Simulation summary

At the B2GP-PLYP-D3(BJ)//ωB97X-D3(BJ) level, the gas-phase dissociative ionization e⁻ + CF3Br → CF2Br⁺ + F + 2 e⁻ (remark: this method's mean absolute error is over its lab check's limit) shows a thermochemical threshold at 0 K of 13.44 eV. According to B2GP-PLYP-D3(BJ)//ωB97X-D3(BJ), the gas-phase ion-pair formation e⁻ + Si(SiMe3)Cl2 → Si(SiMe3)Cl⁺ + Cl⁻ + e⁻ (remark: not checked against measurements) has a thermochemical threshold at 0 K of 7.52 eV. According to r²SCAN-D4//ωB97X-D3(BJ), dissociative electron attachment to gas-phase Cr(CO)3 producing Cr(CO)2⁻ and CO (remark: not checked against measurements; a ground state's spin is unsure) has a thermochemical threshold at 0 K of 0.65 eV. At the B2GP-PLYP-D3(BJ)//ωB97X-D3(BJ) level, the gas-phase dissociative electron attachment e⁻ + MgCl(NEt2) → MgCl⁻ + NEt2 (remark: not checked against measurements) shows a thermochemical threshold at 0 K of 1.53 eV. According to B2GP-PLYP-D3(BJ)//ωB97X-D3(BJ), the gas-phase dissociative electron attachment e⁻ + Rh(thd) → Rh + thd⁻ (thd: 2,2,6,6-tetramethyl-3,5-heptanedionato) (remark: not checked against measurements; a ground state's spin is unsure; an atom's spin-orbit lowering may be too small) has a thermochemical threshold at 0 K of 0.52 eV. According to r²SCAN-D4//ωB97X-D3(BJ), the gas-phase dissociative ionization e⁻ + Hf(NMe2)2(OH) → Hf(NMe2)(OH) + NMe2⁺ + 2 e⁻ (remark: not checked against measurements; a ground state's spin is unsure; the ion is taken intact, though it has a lower isomer) has a thermochemical threshold at 0 K of 12.61 eV. According to CCSD(T)//ωB97X-D3(BJ), the reaction IrCl(PF3)(g) + e⁻ → Ir(PF3)⁻(g) + Cl(g) (remark: not checked against measurements; includes a large, rough spin-orbit shift; a ground state's spin is unsure) has a thermochemical threshold at 0 K of 1.80 eV. At the ωB97M-V//ωB97X-D3(BJ) level, the reaction POF2(g) + e⁻ → POF⁻(g) + F(g) (remark: not checked against measurements) shows a thermochemical threshold at 0 K of 2.42 eV.